DFT results

the (112)[1-10] symmetric tilt grain boundary in C11b WSi2, pulled along its normal at 0 K with the lateral lattice held, 42-site bicrystal 4.5 Å across at its narrowest with boundaries 14 Å apart by RPBE (remark: not checked against measurements) -> change in the ideal tensile strength from the perfect crystal's (that being pulled the same way in its smallest cell) -28.8 %